Computed values

When Si diffusion along the Σ11 (332)[1-10] symmetric tilt grain boundary in bcc W is calculated with RPBE (remark: the same calculation in r2SCAN missed its lab check), the segregation energy referenced to the solute's lowest-energy site in bulk W (negative values favor segregation) is -1.16 eV.